First-principles data

formula  symmetry  method  calculated VBM–CBM gap [eV]
CsRbLiGaAs2  #12  HSE06+D3  1.7